| Formula | Symmetry | Case | Functional | B0 [GPa] | experiment |
|---|---|---|---|---|---|
| AgCo3 | Pm-3m | - | DFT-PBE | 164 | - |
| NaGaTe2 | I4/mcm, No. 140 | - | DFT-PBEsol | 26 | - |
| Pt3PdGe2Si2 | Pm, No. 6 | - | PET-OMat-S (machine-learned potential) | 152 | - |
| cubic CsCdCl3 | Pm-3m | - | PW91 | 30 | - |
| WMoSe4 | P-6m2, No. 187 | - | optB88-vdW | 47 | - |
| 2H-AlP | - | - | DFT (LDA) | 89 | AlP (F-43m): bulk modulus 95 GPa |
| In2PAs | Ama2 | - | MACE-MPA-0+D3(BJ) (machine-learned potential) | 66 | - |
| WMoAl10 | P312, No. 149 | - | PET-OMAD-S (machine-learned potential) | 132 | - |
| TaSi2C3 | P3m1, No. 156 | - | SevenNet-l3i5 (machine-learned potential) | 203 | - |
| Mg3Al | Pm-3m, No. 221 | - | DFT-PBE | 45 | - |
| Hf2TiNbO8 | P1, No. 1 | - | SevenNet-0 (machine-learned potential) | 154 | - |
| CuIrAl | Pmmm, No. 47 | - | DFT-PBEsol | 159 | - |
| Nb5C6 | P6_3/mcm, No. 193 | - | SevenNet-l3i5 (machine-learned potential) | 222 | - |
| CsLuF4 | R-3m | on the lattice of RbLuF4 | DFT-PBEsol | 86 | - |
| Na2CaNI | P4/mmm, No. 123 | - | DFT-PBE | 32 | - |
| IrCoSi2 | Pmn2_1, No. 31 | - | PET-OMat-S (machine-learned potential) | 196 | - |